Simulation summary

formula; symmetry; case; method; result
HfWO4; Cmmm; -1.5% biaxial strain in the (001) plane; BLYP; "density of states within about 0.2 eV of the Fermi level 0.828 states/eV per atom; energy relative to the unstrained cell 5.733 meV/atom; mean in-plane stress, positive in tension -4.703 GPa"
TiCu; P4/nmm; -; r²SCAN; "density of states within about 0.2 eV of the Fermi level 0.546 states/eV per atom; mean Fermi velocity 4.051 10⁵ m/s"